Computed values

According to r²SCAN shifted to the HSE06 gap, orthorhombic gallium fluoride (GaF$_3$) (Pnma) has a refractive index at long wavelengths of 1.45, an electronic permittivity of 2.09, a refractive index at 589 nm of 1.45, a birefringence at long wavelengths of 0.001, a birefringence at 589 nm of 0.001 and a Abbe number of 99. In the lab, GaF3 (R-3c) shows a refractive index of 1.457 (at 589 nm, only one index listed).